Computed values

SevenNet-l3i5 (machine-learned potential) run on rhombohedral Si9C (#160) finished: formation energy = 0.16 eV per atom
PBEsol run on rhombohedral Ta2V2W3 (#166) finished: formation energy = -0.05 eV per atom
HSE06 run on rhombohedral CsFeF6 (#166) (remark: doubtful: two programs disagree under PBEsol) finished: formation energy = -2.19 eV per atom
LDA run on monoclinic CaMgIn4O8 (#6) (remark: doubtful: it includes the strain energy of another functional's geometry) finished: formation energy = -2.09 eV per atom
r²SCAN+rVV10 run on tetragonal BaCdW2O8 (#119) finished: formation energy = -2.34 eV per atom
PBEsol run on monoclinic Sc2InAl2N5 (#12) finished: formation energy = -1.21 eV per atom
r2SCAN run on tetragonal LaTiAu2Zn (#119) finished: formation energy = -0.54 eV per atom
r²SCAN-L run on tetragonal Re3Si4 (#139) finished: formation energy = -0.15 eV per atom
PET-OMAD-S (machine-learned potential) run on monoclinic Sc2AlN3 (#10) finished: formation energy = -1.75 eV per atom
rev-vdW-DF2 run on Cu2In4SbPTe4 (C222) finished: formation energy = -0.18 eV per atom
PET-OMat-S (machine-learned potential) run on trigonal InGa5As5Sb (#156) finished: formation energy = -0.25 eV per atom
r2SCAN run on tetragonal TaNi2 (#139) finished: formation energy = -0.32 eV per atom
SevenNet-l3i5 (machine-learned potential) run on orthorhombic TbGeBi (#63) finished: formation energy = -0.59 eV per atom
PBEsol run on BaInAlTe4 (P4/nbm) finished: formation energy = -0.81 eV per atom
r²SCAN+rVV10 run on monoclinic GeC2O4 (#15) finished: formation energy = -1.18 eV per atom
MACE-MPA-0 (machine-learned potential) run on cubic ZnPd2Cu (#225) finished: formation energy = -0.39 eV per atom